First-principles data

Ni5Ge (P4/mmm) was studied in r2SCAN meta-GGA (remark: the magnetic order is undecided), where its net magnetic moment equals 0.35 μB/atom.